With rev-vdW-DF2, we obtain for ScCuS2 [P3m1] ([0001] axis strained uniaxially by +1.6%) a hole effective mass (harmonic mean over directions) of 0.482 m_e, an E_strain of 1.690 meV per atom and a tension-positive uniaxial stress of 1.910 GPa.
Calculations on rock-salt barium sulphide (+0.5% (001) biaxial strain) with PW91 yield a hole effective mass (harmonic mean over directions) of 0.600 m_e.
With PBEsol, we obtain for O3-sodium cobalt oxide (-0.5% (0001) biaxial strain) (remark: doubtful) a hole effective mass (harmonic mean over directions) of 3.528 m_e.
Calculations on TiSiC2 [P3m1] ([0001] axis strained uniaxially by -2%) with GLLB-SC yield a hole effective mass (harmonic mean over directions) of 0.513 m_e.